{"formula": "NbPd4Ge", "sg": "#15", "xc": "DFT-r2SCAN", "wavelength (dip in reflectance) [nm]": 460, "reflectance (dip in reflectance) [%]": 54}
{"formula": "KAg2CeI6", "sg": "#148", "xc": "r2SCAN+U", "energy above hull [meV/atom]": 52, "density [g/cm³]": 4.27}